{"formula": "tetragonal AgAu", "sg": "P4/nmm", "xc": "PBEsol+SOC", "computed band gap [eV]": 0.00}
{"formula": "monoclinic In2S3Se3Zr2", "sg": "Pm", "case": "+2% biaxial strain in the (001) plane", "xc": "PET-OMat-S (machine-learned potential)", "energy relative to the unstrained cell [meV/atom]": 3.413, "mean in-plane stress, positive in tension [GPa]": 0.985}
{"formula": "tetragonal CaH6IrNa", "sg": "I-4m2", "xc": "optB88-vdW", "volume [Å³/atom]": 10.3}
{"formula": "monoclinic C9H3Br2NO2S", "sg": "C2/c", "xc": "rVV10", "mean electron effective mass [m_e]": 6.12}
{"formula": "orthorhombic Au3CoIn3Sn", "sg": "Pmm2", "case": "spins alternating (100) planes", "xc": "optPBE-vdW", "net magnetic moment [μB/atom]": 0.00}
{"formula": "hexagonal As2Ca3Hg3Sb", "sg": "P-62m", "xc": "r2SCAN", "density [g/cm³]": 7.141, "mean distance to the nearest neighbour [Å]": 3.025, "lattice constant a [Å]": 7.879, "lattice constant c [Å]": 4.298, "mean distance from the Hg site to its 12 nearest neighbours [Å]": 3.341}
{"formula": "monoclinic Ag4S2SiSnTe4", "sg": "Cm", "case": "+1.2% uniaxial strain along [010]", "xc": "HSE06", "longest distance from Si to its first shell of neighbours [Å]": 2.484, "mean transverse strain [%]": -0.416}
{"formula": "orthorhombic C2N2S2Se", "sg": "Pnma", "case": "at 1.5 GPa", "xc": "GW (G0W0 from HSE06)", "computed smallest direct gap [eV]": 4.626}
{"formula": "cubic Br6TlV", "sg": "F-43m", "xc": "PBEsol", "median energy of the optical transitions [eV]": 1.231}
{"formula": "InSbTe4", "sg": "P-1", "xc": "HSEsol", "computed band gap [eV]": 0.00}
{"formula": "orthorhombic Al4MoNb3", "sg": "Pmm2", "xc": "HSE06", "density of states within about 0.4 eV of the Fermi level [states/eV per atom]": 0.526}
{"formula": "rhombohedral ordered YTe0.5S0.5", "sg": "R-3m", "xc": "r2SCAN", "bulk modulus [GPa]": 78}